Calculations on NaMnIn2Cl5 [Cmc21] with r²SCAN+U+rVV10 yield an EFG Vzz (Na) of 0.60 ×10²¹ V/m², a (Vxx − Vyy)/Vzz at the Na site of 0.36, an absolute value of the nuclear quadrupole coupling constant of sodium of 1.51 MHz, a max. NQR freq. (Na) of 0.773 MHz, an EFG Vzz (Mn) of 1.87 ×10²¹ V/m² and a (Vxx − Vyy)/Vzz at the Mn site of 0.59.